GGA-PBE run on Co1 Ni1 Si6 Ti1(100) surface (#107), 3.7 Å thick finished: average nearest-neighbor distance = 2.358 Å, slab thickness between the outermost nuclei = 2.452 Å, shortest interatomic contact = 2.253 Å
GGA-PBEsol run on ordered In0.5Ga0.5S, two-dimensional structure finished: average nearest-neighbor distance = 2.366 Å, out-of-plane distance between the outermost atoms = 4.948 Å, cell length a = 3.683 Å, lattice parameter b = 6.416 Å, Ga–neighbour distance averaged over the 4 closest atoms = 2.400 Å, In–neighbour distance averaged over the 4 closest atoms = 2.545 Å